First-principles data

Formula, Symmetry, System, Theory, Mean atomic volume [A^3/atom]
Sc₂CdO₄, "P4̄2m, #111", -, HSE06, 17
Mg2SeTe, P3m1, -, PET-OMAD-S (machine-learned potential), 30
InTa₃C, "Cmcm, #63", -, PBEsol, 16
SnGa₂Sr₃Si, "Imm2, #44", -, HSE06, 29
CaGeF₄, "Amm2, #38", -, r2SCAN, 14
AlScCu₂Se₄, "I4̄2m, #121", +1.5% biaxial strain in the (001) plane, vdW-DF3-opt1, 23
Ba₂SeH₂, "I4/mmm, #139", -, r2SCAN-L, 24
ZnRh₂Mo, "P4/mmm, #123", -, vdW-DF2, 16